DFT results

formula	space group	case	theory	remark	result
ScSbSe₂Te	R3m	2D sheet, thickness 1 layer	DFT-HSE06	doubtful	ionization energy 6.0 eV
NiSb₂Te₄	R3̄m	2D sheet, 2 layers thick	rev-vdW-DF2	-	work function 4.4 eV
Ge₃As₄	P31c	neutral Ge-site vacancy (site 2 of 2), 28-atom cell, Ge-rich growth conditions	MS2	doubtful: it includes the strain energy of another functional's geometry	defect formation enthalpy ΔHf 0.9 eV
InScZnO₄	R3m	neutral Zn-site vacancy, 49-atom supercell	rev-vdW-DF2	-	total spin moment per cell 1.999 μB; maximum local spin moment 0.238 μB
Ge₂SbAuTe₅	P3m1	-	DFT-PBE	-	length of lattice vector a 4.249 angstrom; lattice constant c 16.18 angstrom
ScAlN₂	R3̄m	(112̄0) face, film thickness 9.2 Å	DFT-PBE	-	CBM depth below vacuum 2.8 eV
TaNbW₂S₈	Imm2	neutral S-site vacancy (site 2 of 4), 24-atom supercell	DFT-r2SCAN	-	density of states within about 0.4 eV of the Fermi energy 0.225 states/eV per atom
MgCdIn₄O₈	F4̄3m	-	DFT-PBEsol	-	VRH shear modulus G 51.06 GPa; isotropic Young's modulus in the Voigt–Reuss–Hill (VRH) scheme 136.7 GPa; single-crystal elastic constant C11 189.0 GPa; single-crystal elastic constant C12 116.8 GPa
SnCuO₂	P4mm	substitutional Cd on the Cu site, site fraction 1/8	PBE+D3(BJ)	doubtful	density of states within about 0.4 eV of the Fermi energy 0.358 states/eV per atom
Ag3AsS3	R3c	Si substituting for As, 1 in 4	MACE-MPA-0 (machine-learned potential)	-	substitution energy -0.2 eV
Hf₄Ni₄AlSn	P4/m	-	DFT-r2SCAN	-	density of states within about 0.4 eV of the Fermi energy 0.505 states/eV per atom
Hf2InC MAX phase	P63/mmc	neutral In vacancy, 32-atom cell	DFT-r2SCAN	-	mean outward NN displacement Δr around the defect -0.003 angstrom; largest displacement magnitude among host-lattice atoms 0.028 angstrom
AlB₂P₃	Cmc2₁	(110) face, film thickness 5.2 Å	DFT (LDA)	-	ionization energy 5.7 eV
wurtzite aluminum monophosphide	-	(101̄0) face, film thickness 13.4 Å	DFT-PBE	-	ionization energy 5.7 eV
AuBe	P213	(001) surface, 7.0 Å film	DFT-r2SCAN	-	avg. NN distance rNN 2.362 angstrom; distance between the top and bottom atomic planes of the slab 5.327 angstrom; minimum nearest-neighbour distance 2.336 angstrom
La₂GaAlO₆	R3̄	substitutional Hg on the Ga site, site fraction 1/4	DFT-PBE	-	total spin moment per cell 0.999 μB; maximum local spin moment 0.171 μB
KAlSb₄	Pnma	-	DFT-PBEsol	-	length of lattice vector a 10.24 angstrom; b 4.241 angstrom; lattice constant c 17.87 angstrom
PtSSe	P3m1	substitutional Ti on the Pt site (next to 6 Se), site fraction 1/8	DFT (LDA)	-	theoretical energy separation between the highest filled and lowest empty states 0.050 eV
Al₂NP	P3m1	(112̄0) face, film thickness 3.5 Å	DFT-HSE06	-	theoretical minimum vertical band gap 3.738 eV
CdHgSeTe	R3m	substitutional Br on the Se site, site fraction 1/7	DFT (LDA)	doubtful: it includes the strain energy of another functional's geometry	substitution energy 0.0 eV
YScAuGa	P4̄3m	substitutional La on the Y site, site fraction 1/8	DFT-PBEsol	-	length of lattice vector a 6.927 angstrom; ⟨d⟩ from the doped site to its 8 NNs 3.107 angstrom; atomic volume change ΔΩ/Ω0 1.149 %
Ga₂LaYO₆	R32	-	LAK	doubtful: it includes the strain energy of another functional's geometry	excess enthalpy over a mechanical mixture of R3̄c GaYO₃ and R3̄c GaLaO₃ 12.40 meV per atom
Sn₆GeSi₅	P1	neutral Li interstitial, 24-atom simulation cell, with respect to the elemental phases	PBE+D3	doubtful: it includes the strain energy of another functional's geometry	defect formation enthalpy ΔHf -0.2 eV
Ga₃Al₃As₂P₄	Cm	-	AM05	doubtful: it includes the strain energy of another functional's geometry	ΔHf -0.4 eV per atom